With DFT (r2SCAN), we obtain for the Ag impurity in Cu at T = 600 K a free energy of segregation to grain boundaries of -0.368 eV, a segregation energy at the deepest site of -0.613 eV and a volume added per dissolved atom of 6.21 Å³.
With r²SCAN+rVV10, we obtain for a Tb(10-10)/Ba3In2O6(001) junction a shortest distance across of 2.10 Å and an interface dipole of 1.02 eV.
Calculations on a Ta/SiGe(110) Schottky contact with r²SCAN with HSE06 band edges yield an electron barrier of 0.618 eV and a hole barrier of 0.417 eV.
With r²SCAN+rVV10, we obtain for a BaZrO3(100)/rhombohedral InSe(0001) junction a work of separation of 0.341 J/m², a shortest distance across of 3.24 Å and an interface dipole of 0.156 eV.
With DFT (r2SCAN), we obtain for NbPd on top of a-ZrO2 (remark: a learned potential made the glass) a work function of the parted electrode of 4.11 eV and a unrelaxed work of separation of 2.48 J/m².
With r²SCAN+rVV10 with HSE06 band edges, we obtain for a bilayer with LaOBr on top of MoSi2N4 (remark: this method failed a lab check: barrier for holes) a hole barrier from the lower sheet into the upper of 1.94 eV.
With r²SCAN+rVV10 with HSE06 band edges, we obtain for ZnO(10-10) covered by Tb(0001) (remark: this method failed a lab check: a barrier's change between two metals on one substrate; 4f levels left out) an electron barrier of -0.475 eV and a hole barrier of 3.00 eV.
Calculations on a (100)-oriented surface of Zn2PN3 [Cmc2_1] with band alignment in G0W0 (on r²SCAN's bands) yield an electron affinity by G0W0 of 2.08 eV.
Calculations on an Ag(110)/MoO3(100) junction with r²SCAN+rVV10 yield a shortest distance across of 2.17 Å and an interface dipole of -2.42 eV.
With DFT (r2SCAN), we obtain for Ca2Ni6P5 [Pmmn] a density of 4.84 g/cm³, an energy above competing phases of 163 meV/atom, a cohesive energy of 4.45 eV/atom and a states at Fermi level of 0.55 per eV per atom.
Calculations on BiScO3/Ba0.5Pb0.5Zr0.5Sn0.5O3 on Ba0.5Pb0.5Zr0.5Sn0.5O3(001) with a dielectric-dependent hybrid with spin–orbit coupling yield a hole barrier from the first layer into the second of 0.416 eV, a calculated first layer's gap of 3.42 eV and a calculated second layer's gap of 4.59 eV.
Calculations on P-3m1 PtSe2(0001) on I4/mcm Cr5B3(112) with r²SCAN+rVV10 yield a work of separation of 2.47 J/m², a shortest distance across of 2.04 Å and a contact potential of -0.0850 eV.
Calculations on a rhombohedral MoS2(0001)/GeSb2Te4(0001) junction with r²SCAN+rVV10 yield a work of separation of 0.277 J/m², a shortest distance across of 3.55 Å and an interface dipole of 0.190 eV.
With r²SCAN+rVV10 with HSE06 band edges, we obtain for P3221 SiO2(10-10) on I-42d CuInSe2(101) a valence offset (film less substrate) of -3.50 eV and a conduction offset (film less substrate) of 3.63 eV.
Calculations on P-3m1 CaMg2N2(0001) on P42/mnm TiO2(100) with r²SCAN+rVV10 with HSE06 band edges yield a valence offset (film less substrate) of 2.61 eV and a conduction offset (film less substrate) of 2.54 eV.
With HSE06 with r²SCAN's spin-orbit shift, we obtain for a bilayer with WSSe on top of MoSSe a calculated lower sheet's gap of 1.94 eV and a calculated upper sheet's gap of 1.90 eV.
With r²SCAN+rVV10 with HSE06 band edges, we obtain for I-42d ZnCN2(110) on P4mm BaTiO3(110) a valence offset (film less substrate) of 1.13 eV and a conduction offset (film less substrate) of 2.76 eV.
With r²SCAN+rVV10, we obtain for Fd-3m C(110) on F-43m YNiSb(110) a shortest distance across of 2.09 Å.
With r²SCAN+rVV10 with HSE06 band edges, we obtain for rhombohedral LaAlO3(0001) covered by Cu3Ge(100) (remark: this method failed a lab check: a barrier's change between two metals on one substrate) an electron barrier of 1.62 eV and a hole barrier of 3.62 eV.
With r²SCAN+rVV10 with HSE06 band edges, we obtain for a film of AgBr(100) on CuInSe2(110), fit 2 a valence offset (film less substrate) of -0.563 eV and a conduction offset (film less substrate) of 0.640 eV.
Calculations on a TaS2(0001)/CaMoO4(101) junction with r²SCAN+rVV10 (remark: this method failed a lab check: work of separation) yield a work of separation of 0.343 J/m².
Calculations on a bilayer with InOCl on top of SnS2 with r²SCAN+rVV10 with HSE06 band edges yield an electron barrier from the lower sheet into the upper of 0.472 eV.
Calculations on a film of BaSnF6(10-10) on tetragonal ZrO2(001) with r²SCAN+rVV10 with HSE06 band edges yield a valence offset (film less substrate) of -3.21 eV and a conduction offset (film less substrate) of -1.15 eV.
Calculations on a SrHCl(001)/WSe2(0001) junction with r²SCAN+rVV10 yield a work of separation of 0.243 J/m², a shortest distance across of 3.55 Å and an interface dipole of 0.0541 eV.